When Ti2CoSi2 (P4/mbm, No. 127) is calculated with r2SCAN, the net moment is 0.00 μB per atom.
We ran r²SCAN+rVV10 on Cs2CrSe2S (C2/c, No. 15) and found that its quadrupole coupling size (Cr) is 21.0 MHz, its highest NQR line (Cr) is 10.5 MHz, its field gradient Vzz (Se) is 8.50 ×10²¹ V/m², its field gradient's asymmetry (Se) is 0.48, its field gradient Vzz (S) is -7.05 ×10²¹ V/m² and its field gradient's asymmetry (S) is 0.22.
When hexagonal Mg2Ni is calculated with r2SCAN, the absorption of a small sphere in water (400 to 700 nm) is 14 μm²/μm³ and the absorption of a small sphere in water (700 to 1350 nm) is 6.0 μm²/μm³.
We ran r2SCAN on FeIr3Al4 (I4/mmm, No. 139) and found that its energy of formation is -0.86 eV per atom.
When pyrochlore Gd2Ge2O7 is calculated with r2SCAN, the quadrupole coupling size (Ge) is 4.80 MHz and the highest NQR line (Ge) is 0.800 MHz.
We ran r²SCAN+rVV10 on MgZnTe2 (P3m1, No. 156) and found that its quadrupole coupling size (Zn) is 1.09 MHz and its highest NQR line (Zn) is 0.326 MHz.
We ran r2SCAN on Ta5Nb2W (Pbam, No. 55) and found that its nearest neighbours (Ta–Nb) is 2.79 Å, its nearest neighbours (Ta–W) is 2.79 Å and its nearest neighbours (Ta–Ta) is 2.80 Å.
When La3Au3In8 (C2/m, No. 12) is calculated with r2SCAN, the states at the Fermi level per eV per atom of its element (La 5d) is 0.73, the states at the Fermi level per eV per atom of its element (La 4f) is 0.092, the states at the Fermi level per eV per atom of its element (Au 5d) is 0.094, the states at the Fermi level per eV per atom of its element (In 5s) is 0.072 and the states at the Fermi level per eV per atom of its element (In 5p) is 0.23.